With r2SCAN, we obtain for Nb5RuGe2 (P-4m2) a heat of formation of -0.4 eV atom⁻¹.
Calculations on Y2Hf4C3N3 (P2/c) (2/2 superlattice) with PBEsol yield a heat of formation of -1.4 eV atom⁻¹.
Calculations on Cs2LaScCd2S6 (Amm2) (2/2 superlattice) with PBEsol yield a heat of formation of -1.4 eV atom⁻¹.
With r²SCAN+D3(BJ), we obtain for Sc4AuCuAgCd (R3m) (1/1 superlattice) a heat of formation of -0.4 eV atom⁻¹.